First-principles data

We ran PET-MAD-S 1.6 (machine-learned potential) on ordered Sn0.5Ge0.5O2 (space group Cmmm, no. 65) (+4.5% strain along [100], no Poisson relaxation) and found that its energy relative to the unstrained cell is 27.06 meV/atom and its uniaxial stress, positive in tension is 16.89 GPa. When NiFe (space group P2/m, no. 10) (applied [100]–[010] shear of +2.25%) is calculated with EAM (force field), the energy relative to the unstrained cell is 4.257 meV/atom and the shear stress is 5.743 GPa. We ran PET-OMat-S+D3(BJ) (machine-learned potential) on ordered Hg0.5Zn0.5Te (space group R3m, no. 160) (+2% biaxial strain parallel to (11-20)) and found that its energy relative to the unstrained cell is 5.939 meV/atom and its mean in-plane stress, positive in tension is 1.476 GPa. When ordered Ga0.75Al0.25As (space group Cm, no. 8) ([001] axis strained uniaxially by +4.5%) is calculated with PET-OMat-S (machine-learned potential), the energy relative to the unstrained cell is 13.09 meV/atom and the uniaxial stress, positive in tension is 3.943 GPa. When ordered Hf0.5Zr0.25Ti0.25O2 (space group P-42m, no. 111) (-1.2% biaxial strain parallel to (001)) is calculated with PW91, the energy relative to the unstrained cell is 4.115 meV/atom and the mean in-plane stress, positive in tension is -5.110 GPa. We ran MACE-MPA-0 (machine-learned potential) on KCu2VSe4 (space group Ama2, no. 40) (-1% biaxial strain parallel to (100)) and found that its energy relative to the unstrained cell is 0.721 meV/atom and its mean in-plane stress, positive in tension is -0.452 GPa. We ran AM05 on MgZnO2 (space group Pmn21) (+0.8% biaxial strain in the (001) plane) and found that its energy relative to the unstrained cell is 0.734 meV/atom and its mean in-plane stress, positive in tension is 1.228 GPa. We ran DFT-PBEsol on Li2O (space group Fm-3m) (+3.6% biaxial strain in the (110) plane) and found that its energy relative to the unstrained cell is 10.45 meV/atom and its mean in-plane stress, positive in tension is 6.086 GPa. We ran MACE-MPA-0 (machine-learned potential) on Sn3PO4F3 (space group R3, no. 146) (+1.6% strain along [1-100], no Poisson relaxation) and found that its energy relative to the unstrained cell is 0.451 meV/atom and its uniaxial stress, positive in tension is 0.480 GPa. When VCoNiSi6 (space group I4mm) (+3% biaxial strain in the (001) plane, other dimensions held) is calculated with MACE-MPA-0 (machine-learned potential), the energy relative to the unstrained cell is 21.68 meV/atom and the mean in-plane stress, positive in tension is 7.834 GPa. We ran PET-OMAD-S (machine-learned potential) on a nanosheet of ScTeCl (uniaxial strain of +1% parallel to the shortest primitive vector) and found that its energy relative to the unstrained cell is 0.175 meV/atom and its uniaxial stress, positive in tension is 0.120 N/m. When Fe3Ni2 (space group C2/m, no. 12) (-2.25% strain along [001], no Poisson relaxation) is calculated with DFT-PBEsol (remark: doubtful), the energy relative to the unstrained cell is 7.428 meV/atom. When ordered Hg0.8Zn0.2Te (space group I-4m2, no. 119) ((110) plane strained biaxially by +2.25%, remaining dimensions unchanged) is calculated with PET-OMAD-S (machine-learned potential), the energy relative to the unstrained cell is 8.938 meV/atom and the mean in-plane stress, positive in tension is 1.817 GPa. When ordered HgS0.75Te0.25 (space group I-42m, no. 121) (+2.4% biaxial strain parallel to (001)) is calculated with DFT-r2SCAN, the energy relative to the unstrained cell is 3.599 meV/atom and the mean in-plane stress, positive in tension is 0.860 GPa. When InGaS3 (space group R3c, no. 161) ((0001) plane strained biaxially by +1.6%, remaining dimensions unchanged) is calculated with PET-OMAD-S (machine-learned potential), the energy relative to the unstrained cell is 6.331 meV/atom and the mean in-plane stress, positive in tension is 3.057 GPa. We ran MACE-MPA-0 (machine-learned potential) on W2MoO9 (space group Cmmm, no. 65) ([001] axis strained uniaxially by -0.75%) and found that its energy relative to the unstrained cell is 1.400 meV/atom and its uniaxial stress, positive in tension is -3.868 GPa. We ran DFT-r2SCAN on Ti3O5 (space group C2/m) (-0.5% biaxial strain in the (100) plane) and found that its energy relative to the unstrained cell is 0.611 meV/atom and its mean in-plane stress, positive in tension is -1.647 GPa. We ran DFT (LDA) on ordered CuIn0.5Al0.5Te2 (space group I-4, no. 82) ([110] axis strained uniaxially by -2.4%) (remark: doubtful: it includes the strain energy of another functional's geometry) and found that its energy relative to the unstrained cell is 1.371 meV/atom. When ordered Ga0.125Al0.875N (space group P3m1, no. 156) (-1.5% biaxial strain parallel to (0001)) is calculated with SevenNet-l3i5 (machine-learned potential), the energy relative to the unstrained cell is 6.814 meV/atom and the mean in-plane stress, positive in tension is -6.946 GPa. When ordered Sn0.5Ge0.5Se0.25Te0.75 (space group Cm, no. 8) ([001] axis strained uniaxially by +1.6%) is calculated with DFT-PBE, the energy relative to the unstrained cell is 0.495 meV/atom and the uniaxial stress, positive in tension is 0.274 GPa. We ran MACE-MPA-0 (machine-learned potential) on SrPbTiSnO6 (space group Pmm2, no. 25) (+3% biaxial strain parallel to (001)) and found that its energy relative to the unstrained cell is 17.72 meV/atom and its mean in-plane stress, positive in tension is 6.782 GPa. When Pt3In5Al (space group P3m1) (-1% uniaxial strain along [0001]) is calculated with DFT-PBEsol (remark: doubtful), the energy relative to the unstrained cell is 0.817 meV/atom. We ran PET-OMat-S (machine-learned potential) on Ba2ZrTiO6 (space group Pmm2) (+0.8% uniaxial strain along [100]) and found that its energy relative to the unstrained cell is 0.589 meV/atom and its uniaxial stress, positive in tension is 1.680 GPa. We ran GFN1-xTB (tight binding) on SnGeSi4N8 (space group Pm) (+3% biaxial strain in the (001) plane) and found that its energy relative to the unstrained cell is 16.81 meV/atom and its mean in-plane stress, positive in tension is 7.489 GPa.